We ran PBEsol+DMFT on the (10-10) surface plane of Zr3CoAl3Sn2 in No. 189 (18.1 Å thick) and found that its maximum long-time d-shell magnetic moment in the paramagnetic phase is 0.418 μB, its largest instantaneous d-shell magnetic moment is 1.420 μB and its quasiparticle mass enhancement 1/Z is 1.188.
When Ba3MnSb2O9 in P-3m1 is calculated with PBEsol+DMFT, the maximum long-time d-shell magnetic moment in the paramagnetic phase is 4.760 μB and the largest instantaneous d-shell magnetic moment is 4.786 μB.
We ran PBEsol+DMFT on the (110) surface plane of V5Se4 in No. 87 (6.5 Å thick) and found that its maximum long-time d-shell magnetic moment in the paramagnetic phase is 1.278 μB, its largest instantaneous d-shell magnetic moment is 2.237 μB and its quasiparticle mass enhancement 1/Z is 2.188.
When the (11-20) surface of LaNiSb in P63/mmc (4.4 Å film) is calculated with PBEsol+DMFT, the maximum long-time d-shell magnetic moment in the paramagnetic phase is 0.000 μB and the largest instantaneous d-shell magnetic moment is 0.953 μB.
When a neutral O vacancy defect (next to 1 Mn and 1 W) in Ba3Mn2WO9 in No. 164 (30-atom supercell) is calculated with PBEsol+DMFT, the maximum long-time d-shell magnetic moment in the paramagnetic phase is 4.490 μB and the largest instantaneous d-shell magnetic moment is 4.552 μB.
We ran PBEsol+DMFT on L12 VIr3 and found that its maximum long-time d-shell magnetic moment in the paramagnetic phase is 0.154 μB, its largest instantaneous d-shell magnetic moment is 1.819 μB and its quasiparticle mass enhancement 1/Z is 1.095.
When an ultrathin sheet of vanadium(III) chloride in No. 12 (layer count 2) is calculated with PBEsol+DMFT, the maximum long-time d-shell magnetic moment in the paramagnetic phase is 2.019 μB and the largest instantaneous d-shell magnetic moment is 2.252 μB.
When the neutral O self-interstitial in CoCrFeO4 in No. 74 (28-atom supercell) is calculated with PBEsol+DMFT (remark: not the ground state), the maximum long-time d-shell magnetic moment in the paramagnetic phase is 4.765 μB and the largest instantaneous d-shell magnetic moment is 4.788 μB.